{"formula": "Sr2Zn3In", "sg": "Cm", "xc": "r2SCAN", "width of hyperbolic range [eV]": 0.00, "mean interband ε2 from 800 to 2500 nm": 39}
{"formula": "Mn3Ni4Al", "sg": "I4/mmm", "xc": "r2SCAN", "states at the Fermi level [per eV per atom]": 0.42}